Formula & Symmetry & Functional & Theoretical widest band gap in the vicinity of the Fermi level [eV] & Theoretical energy gap between occupied and unoccupied states [eV] \\
\hline
Zn₂GaAl₃O₈ & Cm, no. 8 & PBE0 & 5.102 & 5.102 \\